Task: estimate the DFT-r2SCAN result for Rh₅CuAl₆ (space group Immm).
Answer: ρ × λ (worst axis) 30.4 ×10⁻¹⁶ Ω m²

Q: What does DFT-r2SCAN give for Y₂Mn₁₇C₂ (space group P1)?
A: The ρ × λ (worst axis) is 49.9 ×10⁻¹⁶ Ω m² and the transport spin polarisation is 21 %.